First-principles data

compound & symmetry & method & result \\
\hline
tetragonal Mg3 Sc4 & I4/mmm & r2SCAN+rVV10 & B$_0$ 51 GPa \\
tetragonal Ag2 Be1 Si1 Te4 & I-4 & r2SCAN & magnetic moment 0.0 μB per atom \\
orthorhombic Cd1 Ge1 In2 N4 & Pmn2$_1$ & HSE06 & calculated band gap 1.4 eV \\
Heusler Co$_2$MnSi(110) surface & - & r2SCAN & meta-GGA (r2SCAN) adsorption energy for *O -0.87 eV; meta-GGA (r2SCAN) adsorption energy for *C 1.75 eV; E$_{ads}$(C) − E$_{ads}$(O) (r2SCAN) 2.619 eV \\
trigonal C1 F2 Gd2(0001) surface & P-3m1 & r2SCAN & ionization energy 4.1 eV \\
trigonal Al1 Ba2 Cr2 F11 & P3$_2$ & r2SCAN+U & calculated band gap 2.8 eV \\
rhombohedral Mg5 S4 Se1 & R-3m & G0W0 with spin-orbit coupling & calculated band gap 3.7 eV \\
Ta2CoSi2 & C2/m & r2SCAN & B$_0$ 230 GPa \\